Si-site P at the junction of amorphous Ti0.62(Si,Ge)0.38 with Si0.5Ge0.5 (sample no. 2, layer 3, site no. 1, local environment: 1 Ge, 3 Si) / HSE06+SOC / E_seg relative to the bulk: -0.89 eV / change in n-type Schottky barrier height: -0.515 eV
Si-site B at the junction of amorphous Ti0.50Si0.50 with Si (sample no. 11, layer 2, site no. 1, local environment: 1 Ti, 4 Si) / HSE06+SOC / E_seg relative to the bulk: -0.69 eV / change in n-type Schottky barrier height: 0.100 eV